Computed values

| compound | space group | method | electron band mass [m_e] |
|---|---|---|---|
| thallium cobalt oxide TlCo₃O₆ | #12 | r²SCAN+U | 1.00 |
| Sr2PaScBi4 | P2/m | r²SCAN+rVV10 | 1.20 |
| CoSbP | #14 | r2SCAN meta-GGA | 0.94 |
| Ba5Cd2Sb4O2 | C2/m | r²SCAN+rVV10 | 0.34 |
| C11H14N2O3 | P1 | r²SCAN+rVV10 | 13.00 |
| In(TeO₃)Cl | #14 | r²SCAN+rVV10 | 1.00 |
| lanthanum beryllium titanium nitride LaBeTiN₃ | #11 | r2SCAN meta-GGA | 1.10 |
| Na-Mn-Bi compound NaMnBi | #129 | r²SCAN+rVV10 | 1.10 |
| potassium terbium dysprosium selenide K₃Tb₂DySe₆ | #12 | r²SCAN+rVV10 | 0.52 |
| sodium gold oxide Na₃AuO₂ | #136 | r2SCAN meta-GGA | 1.50 |
| thallium praseodymium molybdenum oxide TlPrMo₂O₈ | #126 | r2SCAN meta-GGA | 1.60 |
| RuAsP | #31 | r2SCAN meta-GGA | 0.75 |
| As₂TeSe₂ | #166 | r²SCAN+rVV10 | 0.10 |
| manganese tantalum molybdenum oxide MnTaMoO₆ | #102 | r²SCAN+U | 3.00 |
| Rb₃BrF₂ | #71 | r²SCAN+rVV10 | 0.46 |
| Ba(OCN)I | #62 | r2SCAN meta-GGA | 0.83 |